DD-RSH-CAM run on Zn2HgS3 (space group R3m) finished: calculated largest gap near EF = 2.166 eV, calculated E_LUMO − E_HOMO = 2.166 eV
rMS-RPBEl run on Mg12PtIn3 (space group P4/mmm) finished: density of states N(E) averaged over approximately EF ± 0.4 eV = 0.411 states/eV per atom
GGA-PBEsol run on tetragonal molybdenum monoboride(100) surface, 6.2 Å thick layer finished: E_surf = 4.03 J/m2
r²SCAN run on AgZn2InTe4 (space group I-42m), Cd substituting for In, 1 in 4 finished: unit-cell parameter a = 6.274 Å, c-axis lattice parameter = 12.66 Å, mean distance between the dopant and its 4 nearest neighbours = 2.815 Å, relative change in mean atomic volume = -0.431 %